DFT results

| Crystal | Symmetry | Theory | Remark | Result |
|---|---|---|---|---|
| TiWAl6 | P4/mmm | EAM (force field) | doubtful: it relaxed to a cell whose proportions differ from the given one's by over 8% | isotropic shear modulus μ (Hill approximation) 25.19 GPa; Young's modulus (Voigt–Reuss–Hill average) 68.61 GPa; elastic stiffness c11 107.7 GPa; elastic stiffness c12 75.26 GPa; elastic stiffness c13 69.79 GPa; elastic stiffness c33 100.4 GPa |
| VNbN | P3m1 | PET-OMat-S (machine-learned potential) | - | isotropic shear modulus μ (Hill approximation) 87.98 GPa; Young's modulus (Voigt–Reuss–Hill average) 233.5 GPa; elastic stiffness c11 381.8 GPa; elastic stiffness c12 133.8 GPa; elastic stiffness c13 156.1 GPa; elastic stiffness c33 369.6 GPa |
| RbNaH2O2 | Pm | PBE | - | isotropic shear modulus μ (Hill approximation) 5.71 GPa; Young's modulus (Voigt–Reuss–Hill average) 14.88 GPa |
| Li6ZnCl8 | Fm-3m | SevenNet-0 (machine-learned potential) | - | isotropic shear modulus μ (Hill approximation) 17.81 GPa; Young's modulus (Voigt–Reuss–Hill average) 45.22 GPa; elastic stiffness c11 51.04 GPa; elastic stiffness c12 23.57 GPa; elastic stiffness c44 21.19 GPa; Poisson's ratio (Hill) 0.270 |
| Ca2AsBr | P-6m2 | PET-OMat-S (machine-learned potential) | - | isotropic shear modulus μ (Hill approximation) 8.20 GPa; Young's modulus (Voigt–Reuss–Hill average) 22.61 GPa; Poisson's ratio (Hill) 0.378 |
| In2PAs | P-4m2 | PBE | doubtful: the k-mesh, or the interpolation on it, may be too coarse | isotropic shear modulus μ (Hill approximation) 23.88 GPa; Young's modulus (Voigt–Reuss–Hill average) 62.38 GPa; elastic stiffness c11 89.15 GPa; elastic stiffness c12 29.95 GPa; elastic stiffness c13 42.30 GPa; elastic stiffness c33 75.55 GPa |
| Cd2MgS2Se | P3m1 | PET-OMat-S (machine-learned potential) | - | isotropic shear modulus μ (Hill approximation) 16.94 GPa; Young's modulus (Voigt–Reuss–Hill average) 45.66 GPa; elastic stiffness c11 77.23 GPa; elastic stiffness c12 38.63 GPa; elastic stiffness c13 33.37 GPa; elastic stiffness c33 84.42 GPa |
| PdAuSn8 | C222 | PET-OMat-S (machine-learned potential) | - | isotropic shear modulus μ (Hill approximation) 15.65 GPa; Young's modulus (Voigt–Reuss–Hill average) 42.52 GPa |
| Na6CS | P-6m2 | MACE-MPA-0 (machine-learned potential) | - | isotropic shear modulus μ (Hill approximation) 5.13 GPa; Young's modulus (Voigt–Reuss–Hill average) 14.20 GPa; elastic stiffness c11 32.38 GPa; elastic stiffness c12 28.64 GPa; elastic stiffness c13 10.69 GPa; elastic stiffness c33 26.14 GPa |
| CdMnO2 | R-3m | SevenNet-l3i5 (machine-learned potential) | - | isotropic shear modulus μ (Hill approximation) 44.65 GPa; Young's modulus (Voigt–Reuss–Hill average) 119.0 GPa; elastic stiffness c11 175.6 GPa; elastic stiffness c12 84.76 GPa; elastic stiffness c13 89.02 GPa; elastic stiffness c33 192.5 GPa |
| AsPS3 | C2/m | PET-OMAD-S+D3(BJ) (machine-learned potential) | - | isotropic shear modulus μ (Hill approximation) 31.01 GPa; Young's modulus (Voigt–Reuss–Hill average) 70.60 GPa; Poisson's ratio (Hill) 0.138 |
| CSiO4 | Cmmm | SevenNet-l3i5 (machine-learned potential) | - | isotropic shear modulus μ (Hill approximation) 181.0 GPa; Young's modulus (Voigt–Reuss–Hill average) 496.5 GPa; Poisson's ratio (Hill) 0.371; aggregate compressional wave velocity V_P 15.29 km s⁻¹; transverse acoustic velocity v_T in polycrystalline form 6.915 km s⁻¹; Debye temperature derived from elastic moduli 1180 K |